First-principles data

When the gas-phase dissociation AsH3 → AsH2 + H is calculated with r2SCAN-D4//ωB97X-D3(BJ) (remark: not checked against measurements), the bond dissociation energy at 0 K is 3.06 eV. We ran HSE06 on r2SCAN geometries on the intrinsic stacking fault (ISF) on (111) in GaSb in F-43m (p = 10×10²⁰ cm⁻³) (remark: not checked against measurements; the cell has little or no gap) and found that its fault energy is 39.6 mJ/m². We ran rev-vdW-DF2//r2SCAN+rVV10 on the reaction O-H* + MoCp2H2 → O-MoH(C5H5)2* + H2 (MoCp2H2 = bis(cyclopentadienyl)dihydridomolybdenum) at a full inhibitor layer of bis(dimethylamino)dimethylsilane (bound by SiMe2(NMe2)2 + H* → SiC4H12N* + C2H7N; 2.1 per nm²) on a-SiO2 (4.1 OH/nm²) (lateral cell area: 1.45 nm²) (remark: not checked against measurements; one patch of a glass that a learned potential made; the separated products may be too high; the slab has a lower form) and found that its reaction energy (from the separated reactants to the separated products) is 0.63 eV. We ran ωB97M-V//ωB97X-D3(BJ) on the gas-phase dissociation ZnEt(tBu)⁻ → ZnEt⁻ + tBu (remark: not checked against measurements; the ion is at best metastable) and found that its dissociation energy at 0 K is 1.35 eV. We ran ωB97X-D3(BJ) on gaseous P(SiH3)⁺ (doublet, rearranged, cation of: (silyl)phosphorus) and found that its P-Si distance is 2.181 Å. When tetragonal (P42/nmc) HfO2 with Ca on 3.12% of the cation sites and compensating vacancies on 1.56% of the O sites (clamped to the polar phase's (111) plane at +1% biaxial strain, in its own lowest orientation, one quasi-random Hf31CaO63 cell) is calculated with DFT-LDA (remark: not checked against measurements; the tetragonal cell is distorted, and is tetragonal only on average), the mean optical permittivity is 5.09. When the (001) surface of NbAl3 in I4/mmm (outer planes as cut: AlNb/Al2/AlNb/Al2 at depths of 0.0/2.2/4.3/6.5 Å, axes: 3.8 × 3.8 × 8.6 Å) is calculated with RPBE//rev-vdW-DF2 (remark: not checked against measurements), the work function is 4.32 eV. When gaseous Li(OH) (name: hydroxolithium) is calculated with ωB97M-V//ωB97X-D3(BJ), the change in the cation's energy on relaxing from the neutral's geometry is -0.38 eV. When the gas-phase reaction HfCl2(OiPr)2 → HfCl(OiPr)2 + Cl is calculated with a collision-limit estimate on ωB97M(2)//PBE0-D3(BJ) (remark: not checked against measurements), the log10 of an upper bound on the high-pressure rate constant in s⁻¹ (200 °C) is -39.9, the log10 of an upper bound on the high-pressure rate constant in s⁻¹ (300 °C) is -30.0 and the log10 of an upper bound on the high-pressure rate constant in s⁻¹ (400 °C) is -23.0. We ran HISS on interstitial H near the interface of SiO2 on the polar faces of 4H-SiC (1.6 Å into the amorphous SiO2 from interface 1, the Si face, (0001), of 4H-SiC against SiO2, bonded to 1 O at charge +1, bonded to 1 Si at charge -1, Fermi level at the VBM of 4H-SiC, against H2 molecules) (remark: one site in one model; not checked against measurements) and found that its formation energy (charge +1) is -1.32 eV. When La–Ce co-doped polar o-phase ZrO2 (Pca2_1) with La on 12.5% and Ce on 6.25% of cation sites, compensated by vacancies on 3.12% of O sites (unstressed, one Zr26La4Ce2O62 special quasi-random structure, single-domain, long axis labelled 1, positive 3 along the polarization relative to the fluorite parent phase) is calculated with r2SCAN+rVV10 (remark: not checked against measurements; the polar phase is strongly distorted), the piezoelectric constant d33 is -1.4 pm/V, the piezoelectric constant d31 is 0.0 pm/V, the piezoelectric constant d32 is -1.4 pm/V, the piezoelectric constant d15 is 3.4 pm/V, the piezoelectric constant d24 is 8.4 pm/V and the piezoelectric constant d33,f of a clamped film (along c) is -1.90 pm/V. We ran RPBE//rev-vdW-DF2 on the formation of 2 H* from surface-bound H2 on the (110) facet of Mo with N(CH3)2 already adsorbed at an areal density of 2.7 nm⁻² (simulation cell of 1.12 nm² in the surface plane) (remark: the top lies below the separated reactants or products) and found that its reverse activation barrier from the separately adsorbed products is 1.05 eV, its energy of the transition state relative to the gas-phase reactant is -0.22 eV and its energy of the transition state less that on the clean surface, both relative to the gas is -0.08 eV. When Ti-N bond breaking by aqueous HCl etchant on surface-oxidized Ti nitride (surface cluster model Ti(OH)3-NH2) (with 3 extra waters treated explicitly, 1 mol L⁻¹ preassembled etchant, metal first coordinates the incoming group) is calculated with PBE0-D3(BJ)/SMD//B3LYP-D4 (remark: this method missed its lab check; includes the metal's uptake of water; the metal may hold too few waters), the Gibbs energy of the product complex relative to the separated reactants (25 °C) is -48.6 kJ/mol. When Cu_6 cluster on an h-BN monolayer (without surface reaction) is calculated with rev-vdW-DF2 (remark: the same calculation in r2SCAN+rVV10 missed its lab check; the flat form isn't level), the energy of the heaped or upright form less the flat-lying form is -0.12 eV. We ran PBE0-D3(BJ)/SMD//B3LYP-D4 on the attack of aqueous F⁻ that breaks the Si–Si bond of the SiGe cluster model SiH(GeH3)2-SiH3 (associative attack at 1 molar etchant, with 3 more water molecules included explicitly) (remark: this method missed its lab check; the vibrations don't confirm a saddle) and found that its Gibbs energy of the first transition state relative to the separated reactants (Si-F forms, 25 °C) is 63.1 kJ/mol. We ran r2SCAN+rVV10 on the ligand transfer F* + SiHCl(CH3)2 → Cl* + SiHF(CH3)2, which hands Cl to a top Al atom (originally bonded to 6 F) on sixfold-coordinated site on the α-AlF3 (01-12) surface (lateral cell area of 1.92 nm²) (remark: not checked against measurements) and found that its adsorption energy before reaction (negative if bound) is -1.11 eV, its reaction energy (from the separated reactants to the separated products) is -0.04 eV, its reaction energy (from the separated reactants to the adsorbed products, before desorption) is -1.60 eV and its desorption energy of the gaseous product is 1.56 eV. When paired La_Zr and V_O at the 180° DW on (100) in o-ZrO2 (Pca2_1) (with the tetragonal pattern reversed and the polar layers in register, charge +1, defect at (0, 0, 0) and (0.25, -0.25, -0.25) of the non-polar parent's cell, 3-fold O site, one defect per 51 Å² of wall, wall moving with oxygen crossing the cation plane) is calculated with HSE06 on r2SCAN+rVV10 geometries (remark: not checked against measurements; the wall slides freely from some places; uncorrected for its images' field, which can attract the wall), the highest overall climb for the wall to pass the defect (easier direction) is 1.072 eV and the highest overall climb for the wall to pass the defect (harder direction) is 1.289 eV. We ran ωB97X-D3(BJ) on gaseous MoCp(OMe)2 (name: (cyclopentadienyl)dimethoxomolybdenum) and found that its Hirshfeld charge on the Mo atom is 0.51 e, its Hirshfeld charge on the cyclopentadienyl ligand is -0.09 e, its Hirshfeld charge on each methoxo ligand is -0.22 e, its Hirshfeld spin population on the Mo atom is 0.73, its Hirshfeld spin population on the cyclopentadienyl ligand is 0.11 and its Hirshfeld spin population on each methoxo ligand is 0.08. We ran r2SCAN meta-GGA on the (10-14)[1-210] symmetric tilt grain boundary in AlB2-type TiB2 (remark: not checked against measurements) and found that its work of separation to the crystal's plain, relaxed faces is 5.17 J/m² and its work of cleaving the perfect crystal on the boundary's planes is 8.18 J/m². We ran PBE0-D3(BJ)//ωB97X-D3(BJ) on electron-impact dissociative attachment of TiHCl2 gas forming TiHCl and Cl⁻ (remark: not checked against measurements) and found that its thermochemical threshold energy at 0 K is 1.10 eV. We ran PBE0-D3(BJ) on the gas-phase reaction Ru(EtCp)(dmpd) → Ru(EtCp) + dmpd (dmpd: 2,4-dimethylpentadienyl) (remark: not checked against measurements) and found that its bond dissociation enthalpy at 298 K is 499.1 kJ/mol and its reaction entropy at 298 K and 1 bar is 234 J/(mol K). When N on Al's site in wurtzite AlN in P63mc (charge +3, spin 1/2, about Cs symmetry, nucleus: Al with 4 N at 1.88 to 1.90 Å, 4.6 Å from the atom with the most spin, mean of 2 alike) is calculated with PBEsol on HSE06 geometries, the quadrupole coupling eQVzz/h of ²⁷Al is 1.90 MHz and the net spin on the atom (in its Voronoi cell) is 0.005 electrons. We ran r2SCAN+rVV10 on a shorted capacitor of polar (Pca21) Hf0.5Zr0.5O2 (001) on W(110) and under Mo(110) (8 cation planes thick, ordered alloy, bcc W and bcc Mo strained to fit the film, abrupt single-domain model, polarization counted from cubic fluorite, polarized away from the top interface, at the interface that the polarization points away from) (remark: not checked against measurements) and found that its areal density of contacts from the film's O to the electrode's Mo is 18.9 per nm², its shortest length of contacts from the film's O to the electrode's Mo is 2.06 Å, its mean length of contacts from the film's O to the electrode's Mo is 2.18 Å, its areal density of contacts from the film's Hf to the electrode's Mo is 12.6 per nm², its shortest length of contacts from the film's Hf to the electrode's Mo is 2.95 Å and its mean length of contacts from the film's Hf to the electrode's Mo is 3.42 Å. We ran r2SCAN meta-GGA on a Ga atom (bonded to 4 O; 2.35 Å from the defect) at interstitial H (charge -1; as a hydroxyl; nearest metals Ga at 2.4 Å, Ga at 2.5 Å, Zn at 2.5 Å, Zn at 3.2 Å and In at 3.4 Å) in amorphous InGaZnO4 of low density (4.75 g/cm³) (remark: such values missed their lab check; a learned potential made the glass; metals trap two of the electrons, and in HSE06 such forms are almost never as stable as charge +1; includes a lasting rearrangement of the glass) and found that its quadrupole coupling C_Q of ⁷¹Ga is 21.7 MHz and its field-gradient asymmetry η is 0.10.